[r2SCAN molecular dynamics] Si(100)-(2×1) surface with all dimers doubly occupied by F (one per dimer atom), one impact of a neutral 25 eV Xe atom, incident along the normal, on a line that passes 1.31 Å from Si 2.5 Å below the top and 0.63 Å from Si 3.9 Å below the top, slab at 0 K, depths below the host's highest atom, negative above it (remark: one trajectory, not a mean): kinetic energy of the projectile at t = 67.5 fs = 20.54 eV, kinetic energy of the projectile at t = 79.6 fs = 17.72 eV, kinetic energy of the projectile at t = 96.1 fs = 11.91 eV, kinetic energy of the projectile at t = 135.1 fs = 3.59 eV, kinetic energy of the projectile at t = 297.1 fs = 0.12 eV, kinetic energy of the projectile at t = 507.1 fs = 0.33 eV
[r2SCAN molecular dynamics] pristine monoclinic HfO2(-111), one impact of a neutral 25 eV Cl atom, incident along the normal, aimed at a point 0.1 Å from the highest Hf atom, on a line that passes 1.69 Å from O at the top and 0.10 Å from Hf 0.9 Å below the top, slab at 0 K, at the moment of the greatest force on the projectile (remark: the total energy wasn't well conserved; one trajectory, not a mean): kinetic energy of the projectile = 0.27 eV
[r2SCAN molecular dynamics] rearranged form of bare β-Si3N4(0001), one impact of a neutral 5 eV Cl atom, incident along the normal, aimed at a point 0.1 Å from the highest Si atom, on a line that passes 0.10 Å from Si 0.6 Å below the top and 1.66 Å from N at the top, slab at 0 K, depths below the host's highest atom, negative above it (remark: one trajectory, not a mean): kinetic energy of the projectile at t = 119 fs = 0.23 eV, kinetic energy of the projectile at t = 161.2 fs = 0.10 eV, kinetic energy of the projectile at t = 203.3 fs = 0.26 eV, kinetic energy of the projectile at t = 245.4 fs = 0.08 eV